DFT results

* Al2PAs [R-3m], +2.4% biaxial strain in the (0001) plane, other dimensions held: PBEsol (remark: without LO-TO splitting) highest zone-center phonon 329 cm-1
* ScZr3Al2 [P-4m2], on the lattice of ScZr3Sn2: AM05 density of states within about 0.2 eV of the Fermi level 0.882 states/eV per atom
* Pb4Se3Te [Cmmm]: HSE06 formation energy -0.6 eV/atom
* SrAl2S4 [I422]: HSE06 calculated band gap 4.9 eV
* PtSi2 [Fm-3m]: HSE06 formation energy -0.5 eV/atom
* Y2CoPtC [P4/mmm]: PBEsol resistivity times mean free path, ρλ (in the basal plane) 18.07 10⁻¹⁶ Ω m², resistivity times mean free path, ρλ (along c) 7.004 10⁻¹⁶ Ω m², Poisson's ratio (Hill average) 0.301, longitudinal speed of sound in a polycrystal 5.051 km/s, transverse speed of sound in a polycrystal 2.697 km/s, elastic Debye temperature 348.3 K
* TlAuI2 [C2/m]: r2SCAN lattice constant a 9.440 Å, lattice constant b 6.190 Å, lattice constant c 6.376 Å, density 6.441 g/cm³, mean distance to the nearest neighbour 2.730 Å, β of the conventional cell 115.0 °
* 3R-WS2 [R3m], +1.5% shear strain between [1-100] and [11-20]: rev-vdW-DF2 calculated band gap 1.0 eV [observed: unstrained WS2 (3R, R3m): optical gap 2.07 eV]